Calculated properties

Calculations on the reaction HfCpNCl* → HfCpCl* + N* on Hf/N-terminated HfN(100) with rev-vdW-DF2 yield a d(Hf–N) at the transition state for the bond being cleaved of 3.10 Å, an abs(ν_imag) at the TS, rigid slab of 73 cm⁻¹, a q_Bader(ads) at the TS of -1.29 e and a ZPVE correction to the forward barrier height of -0.03 eV.